Computed values

PET-OMAD-S (machine-learned potential) run on ordered K0.25Na0.75CuMoN2 [No. 119] (remark: doubtful: the cell and its end members may not have kept one structure) finished: alloy formation enthalpy from the P-4m2 parent compounds KCuMoN2 and NaCuMoN2 = 6.587 meV atom⁻¹